* AlN, Si–Hf defect pair (Si_Al–Hf_Al), charge -1, spin 1/2, about Cs symmetry, nucleus: Al with 4 N at 1.88 to 1.90 Å, 5.5 Å from the atom with the most spin, mean of 2 alike: DFT-HSE06 (remark: the isotropic part lacks core polarization) ²⁷Al Fermi contact coupling A_iso 6.58 MHz, axial part b of the aluminum-27 hyperfine interaction (A∥ = A_iso + 2b) 0.43 MHz